Simulation summary

r²SCAN+D3(BJ) gives Sc2NS in P63/mmc a N(E) within ~0.2 eV of EF of 0.391 states/eV per atom. HSE gives the (10-11) face of AlB2-type VB2 in P6/mmm, hexagonal (t_film = 15.6 Å) a N(E) within ~0.2 eV of EF of 0.265 states/eV per atom. r²SCAN+SOC gives orthorhombic Mg-Ta-Ti-Os compound Mg3Ta2TiOs6 in Cmmm, orthorhombic a N(E) within ~0.4 eV of EF of 0.700 states/eV per atom and an enthalpy of mixing ΔH_mix from the P4/mmm end members MgTaOs2 and MgTiOs2 of -3.970 meV/atom. HSE predicts that Pb substituting for Na in NaTl2MnCl6 in I4/m (1 in 5) has a calculated largest gap near EF of 2.147 eV, a calculated ε(lowest unoccupied) − ε(highest occupied) of 0.000 eV, a total spin moment per cell of 21 Bohr magnetons and a largest atomic spin magnetic moment of 4.090 Bohr magnetons. r²SCAN+rVV10+SOC gives the (100) face of orthorhombic Mg-Pd-Ga compound MgPdGa in Pnma, orthorhombic (t_film = 11.6 Å) a N(E) within ~0.2 eV of EF of 0.393 states/eV per atom. r²SCAN gives Re_{Mn} in monoclinic Mn-Fe-Ni compound MnFe2Ni5 in C2/m, monoclinic (substituted fraction x = 1/4) a N(E) within ~0.4 eV of EF of 0.668 states/eV per atom, an electron spin polarization in an energy window around EF of -40.82 %, a total spin moment per cell of 48.18 Bohr magnetons and a largest atomic spin magnetic moment of 3.767 Bohr magnetons. HSE predicts that the (11-20) surface of SrNiAl2 in R-3m (8.3 Å film) (remark: doubtful: it includes the strain energy of another functional's geometry) has a surface formation energy of 1.09 J/m2. HSE predicts that Cu_{Ti} in baddeleyite TiO2 (substituted fraction x = 1/8) has a calculated largest gap near EF of 2.067 eV, a calculated ε(lowest unoccupied) − ε(highest occupied) of 1.040 eV, a total spin moment per cell of 1 Bohr magnetons and a largest atomic spin magnetic moment of 0.568 Bohr magnetons. Experimentally, TiO2 (TiO2(B)) has a band gap of 3.0 eV (n-type). WC predicts that neutral Sn_{In} in hexagonal Au-In-Sn compound Au2InSn3 in P-6m2, hexagonal (36 atoms per supercell) has a N(E) within ~0.4 eV of EF of 0.433 states/eV per atom. GGA-PBEsol predicts that the (100) face of tetragonal scandium niobium silicide ScNbSi in P4/nmm, tetragonal (t_film = 5.8 Å) has a work function φ of 3.74 eV. GGA-PBEsol gives orthorhombic strontium gold tin sulfide SrAu2SnS4 in I222, orthorhombic an E_form of -0.70 eV atom⁻¹. optB88-vdW predicts that rhombohedral Ga3B2P3Sb2 in R3m, rhombohedral has a N(E) within ~0.4 eV of EF of 0.126 states/eV per atom. r²SCAN predicts that a thin film exposing the (100) face of lanthanum scandium germanide La2ScGe2 (≈8-Å-thick layer with the outermost La substituted by Y, indices in the ordered crystal's lattice basis) has a work function φ of 3.01 eV. AM05 gives Mn_{Al} (6-fold site) in delta-Al3Ni2 (substituted fraction x = 1/18) a N(E) within ~0.4 eV of EF of 0.341 states/eV per atom, an electron spin polarization in an energy window around EF of 2.39 %, a total spin moment per cell of 4.253 Bohr magnetons and a largest atomic spin magnetic moment of 3.474 Bohr magnetons. rVV10 predicts that rhombohedral CoTeBr in R3m, rhombohedral has a C44 of 7.44 GPa and a Poisson's ratio (Hill) of 0.293. HSE gives the (001) face of orthorhombic potassium manganese oxide KMnO4 in Pnma, orthorhombic (t_film = 11.1 Å) a calculated energy gap of 3.41 eV. rev-vdW-DF2 predicts that orthorhombic gallium telluride Ga2Te5 in Cmc2_1, orthorhombic (remark: doubtful) has an orientationally averaged effective hole mass (harmonic average) of 0.303 m_0. r²SCAN gives SnIn2GeP4 in Fmm2 a lattice parameter a of 7.963 Å, a cell parameter along the b axis of 9.392 Å and a c of 10.32 Å. r²SCAN predicts that neutral Ti_{P} in tetragonal scandium titanium phosphide ScTiP in P4/nmm, tetragonal (48 atoms per supercell, pure elements as reference) has a formation energy E_f of 5.88 eV. MACE-MPA-0 (machine-learned potential) gives CoPt2Cu2 in R3m an atomic volume of 13.6 Å^3/atom. r²SCAN predicts that orthorhombic Ti-Au-Al-Ga compound TiAuAlGa in Pmmm, orthorhombic has a N(E) within ~0.4 eV of EF of 0.457 states/eV per atom and an enthalpy of mixing ΔH_mix from the P4/mmm end members TiAuAl2 and TiAuGa2 of -2.530 meV/atom. r²SCAN gives Ge substituting for Si (site 5 of 5) in TaW4Si10 in I4/mmm (5% Ge) a lattice parameter a of 3.226 Å, a c of 39.48 Å, an average of the 10 shortest interatomic distances from the doping site of 2.675 Å and an atomic volume change ΔΩ/Ω0 of 0.586 %. HSE06+D3(BJ) predicts that a neutral S interstitial in Pt3SeS3Te2 in P3m1 (36-atom cell) has a N(E) within ~0.4 eV of EF of 0.226 states/eV per atom. r²SCAN+D3(BJ) predicts that neutral v_{Mg} (site 5 of 5) in tetragonal Mg-In-Bi compound Mg14InBi in P4/mmm, tetragonal (32 atoms per supercell) has a N(E) within ~0.4 eV of EF of 0.387 states/eV per atom. r²SCAN+SOC gives the (100) face of monoclinic Pt-Ag compound Pt7Ag4 in C2/m, monoclinic (t_film = 8.9 Å) (remark: doubtful: it includes the strain energy of another functional's geometry) a surface formation energy of 1.45 J/m2. GGA-PBEsol gives the (010) surface of Cd2HgO3 in Imm2 (10.8 Å film) an E_vac − E_CBM of 5.62 eV. PET-OMat-S (machine-learned potential) gives neutral Cu_{Pt} in monoclinic Pt-Ni-Ag-Cu compound Pt2NiAgCu8 in P2/m, monoclinic (24 atoms per supercell, pure elements as reference) a formation energy E_f of 0.43 eV. HSE gives neutral v_{O} in cubic barium scandium titanium oxide Ba2ScTiO6 in Fm-3m, cubic (30 atoms per supercell, pure elements as reference) (remark: doubtful: it includes the strain energy of another functional's geometry) a formation energy E_f of -1.24 eV. r²SCAN predicts that tetragonal Hg2SeTe in I-42m, tetragonal has an atomic volume of 32.5 Å^3/atom. LDA gives Hf_{Al} in B8 AlAs (substituted fraction x = 1/18) (remark: doubtful: it includes the strain energy of another functional's geometry) a substitution energy of -1.14 eV. r²SCAN+rVV10 gives the (100) face of tetragonal Ba-Sc-Sn compound BaScSn in P4/nmm, tetragonal (t_film = 9.9 Å) a N(E) within ~0.2 eV of EF of 1.275 states/eV per atom. PBEsol+DMFT gives the (100) surface of Ti2Cu3Al in Cmmm (4.1 Å film) a largest long-lived d-shell local moment in the paramagnetic state of 0.702 Bohr magnetons, a maximum short-time (τ = 0) d-shell moment of 1.791 Bohr magnetons and a quasiparticle mass renormalization of 1.501.